r²SCAN+rVV10 gives Pb substituting for Pd in Ba6PdN (C2/m) (25% Pb) a DOS within ~0.4 eV of EF of 0.974 states/eV per atom.

GAM gives silicon substituting for aluminum (Si_Al) (next to 8 Al, 1 Mo, 1 Ti and 2 W) in TiWMoAl9 (Fmm2, orthorhombic) (1 in 27) a DOS within ~0.4 eV of EF of 0.403 states/eV per atom.

rev-vdW-DF2 gives a neutral vacant silver site (Va_Ag) (site 1 of 2) in Mg5LaAg4 (P4/mmm, tetragonal) (40-atom cell, from the pure elements) (remark: doubtful: it includes the strain energy of another functional's geometry) a ΔEf of 0.77 eV.

PET-MAD-S 1.6 (machine-learned potential) predicts that TaZn3 (P63/mmc) has a bulk modulus B of 133 GPa.

hybrid DFT (HSE06) predicts that tellurium substituting for selenium (Te_Se) in Zn3S2Se (P-4m2, tetragonal) (1 in 8) has an energy of substitution of 0.83 eV.

r²SCAN+SOC gives a neutral Au-on-Y antisite (next to 4 Al and 3 Au) in Y4Au3Al (Pmm2) (32-atom cell) a DOS within ~0.4 eV of EF of 0.686 states/eV per atom.

DFT (PBEsol) gives arsenic substituting for germanium (As_Ge) (site 2 of 2) in ordered Ba0.5Ca0.5RhGe (P4mm, tetragonal) (1 in 8) an energy of substitution of -0.37 eV.

hybrid DFT (HSE06) predicts that the (010) surface of Sc6SiSe5 (C2/m) (17.2 Å film) has a workfunction of 2.80 eV.